{"compound": "Pd-Au-Ag compound PdAu4Ag3", "space_group": "I4/mmm, No. 139", "method": "PBEsol", "lowest q = 0 optical phonon frequency ν_opt (minus sign if imaginary) [1/cm]": 63.37}